Simulation summary

1. α-cristobalite SiO2(101) with 4.9 single silanols per nm², etch step (*NH)Si(CH3)3 + HCl(g) → *NH2 + SiCl(CH3)3(g) (HCl breaking the last Si-N back bond), 1.63 nm² cell: r2SCAN+rVV10 (remark: the saddle covers only a later part of the step; charges from the smooth valence density) Bader charge of the reacting N atom at the transition state -1.66 e, Bader charge of the reacting Si atom at the transition state 2.72 e, Bader charge of the reacting Cl atom at the transition state -0.74 e, Bader charge of the reacting H atom at the transition state 0.50 e
2. the reaction Al(hfac)(CH3)2* → Al(CH3)2* + hfac* on Rh(211), hfac: hexafluoroacetylacetonate: optB88-vdW//rev-vdW-DF2 (remark: this method puts whole depositions too far uphill) reaction energy (each species adsorbed separately) 0.29 eV
3. cleavage of CoH(PF₃)₄* into Co(PF₃)₄* and H* on CoSi(100) with Co/Si termination and 10.2 preadsorbed H per nm², surface cell area 1.56 nm²: optB88-vdW//rev-vdW-DF2 (remark: the same calculation in rev-vdW-DF2 missed its lab check on clean surfaces' barriers; the barrier may be too high, as the path starts above the reactants' lowest state; no saddle, and the path may rise further) energy of the proposed path's top above the adsorbed reactant 0.54 eV, energy of the proposed path's top relative to the gas-phase reactant -0.27 eV
4. amorphous multicomponent oxide with In, Ga and Zn cations in a mole ratio of 3:2:1, O atom (bonded to 1 In, 2 Ga and 1 Zn; to 2 Ga and 1 Zn without the defect; 3.82 Å from the defect) at an O vacancy (charge +2; the missing O was bonded to 1 In, 2 Ga and 1 Zn; nearest metals Zn at 2.4 Å, Ga at 2.5 Å, In at 2.8 Å, Ga at 2.9 Å and Ga at 3.5 Å): HSE06 on r2SCAN geometries (remark: such values missed their lab check; a learned potential made the glass) quadrupole coupling C_Q of ¹⁷O 3.24 MHz
5. wurtzite GaN, nearest-neighbor V_Ga–S_N pair, overall spin moment 2 μB when the defect charge is 0, 1 μB when it is -1: HISS (remark: such values missed their lab check) vertical emission energy if radiative (electron capture at charge 0) 1.39 eV, vertical photoionization energy (electron release from charge -1) 2.79 eV, vertical emission energy if radiative (hole capture at charge -1) 1.27 eV, vertical photoionization energy (hole release from charge 0) 2.67 eV
6. gaseous MnCp(OH), name: (cyclopentadienyl)(hydroxo)manganese: CCSD(T)//ωB97X-D3(BJ) (remark: not checked against measurements; spin-contaminated) vertical electron affinity 0.09 eV, adiabatic electron affinity 0.26 eV, anion vertical detachment energy 0.58 eV
7. an intermediate of the gas-phase insertion AlF3 + SiHCl → Al(SiHClF)F2, singlet, with both the old and the new bonds, off the path: r2SCAN-D4//ωB97X-D3(BJ) (remark: not checked against measurements) enthalpy at 298 K relative to the separated reactants -116.1 kJ/mol
8. aqueous reaction Si(OH)₃-NH₂ + OH⁻ (Si–N scission, SiN_x cluster model), explicit solvation by 2 further H2O, 1 mol dm⁻³ etchant, by an associative mechanism: DLPNO-CCSD(T)/CBS//B3LYP-D4 plus ωB97M-V/SMD solvation (remark: this method missed its lab check; ωB97M-V's Si-N barriers are far below those from measured etch rates) Gibbs energy barrier at 25 °C (largest rise from the reactants or any minimum reached first) 48.2 kJ/mol, log10 of the Eyring rate per bond in s⁻¹ (25 °C, 1 mol/L of etchant) 4.4